Within r2SCANh, monoclinic YBeTaO5 in C2/c is found to have an E_f of -3.34 eV/atom.
Within full matrix elements in PBEsol, on HSE06's bands, rhombohedral K2Ge2O3 in R-3m (carriers: both) is found to have an electron mobility calculated with full electron–phonon matrix elements of 69 cm2/V·s and a hole mobility μ_h (full matrix elements) of 140 cm2/V·s.
the tetragonal MnGaSi(001) surface in I4/mmm (spin polarisation off) was studied in r2SCAN, where its surface energy equals 1.04 J m⁻².
Within r2SCAN, Sr2MgNiMn4O12 in C2/m is found to have a mean atomic volume of 12.6 Å^3/atom.